Calculated properties

Q: What does transition-state theory on optB88-vdW//r²SCAN+rVV10 (no better than guessing on published processes) give for the initial uptake of tricarbonyl(1,3-cyclohexadiene)ruthenium after the inhibitor butylphosphonic acid (100 Pa; a full layer wherever it stays) on bare Ru(0001) versus amorphous SiO2 with 4.1 OH per nm² (precursor at 10 Pa) (remark: r2SCAN+rVV10 missed its lab check on sticking probabilities; first steps on ideal surfaces, not a film's selectivity; one patch of a glass that a learned potential made; the slab has a lower form; this approach missed its lab check on selectivity; uptake on Ru(0001) is rough; uptake on SiO2 is rough)?
A: The log10 of the uptake rate on Ru(0001) over that on SiO2 (150 °C) is -56.7 and the log10 of the uptake rate on Ru(0001) over that on SiO2 (250 °C) is -46.6.